First-principles data

Crystal, System, Theory, Result
polar Pca2₁ phase of Hf0.5Zr0.5O2 with 6.25 cat.% Sc and compensating vacancies on 1.56% of O sites, "(111) film, in-plane biaxial strain +1%, a single quasi-random Hf15Zr15Sc2O63 configuration", r2SCAN+rVV10, mean Bader charge of Sc 2.12 e; mean Bader charge of Hf 2.73 e; mean Bader charge of Zr 2.69 e; mean Bader charge of O -1.36 e
monoclinic P21/c ZrO2 with 6.25% cation-site Sc doping and 1.56% of O sites vacant for charge compensation, "epitaxial constraint: polar phase (001), biaxial strain +1%, orientation of lowest energy for this phase, 1 SQS, Zr30Sc2O63", r2SCAN+rVV10, mean Bader charge of Sc 2.11 e; mean Bader charge of Zr 2.68 e; mean Bader charge of O -1.34 e
monoclinic P21/c HfO2 with 6.25% cation-site Sc doping and 1.56% of O sites vacant for charge compensation, "epitaxial constraint: polar phase (001), biaxial strain 0%, orientation of lowest energy for this phase, 1 SQS, Hf30Sc2O63", r2SCAN+rVV10, mean Bader charge of Sc 2.11 e; mean Bader charge of Hf 2.72 e; mean Bader charge of O -1.36 e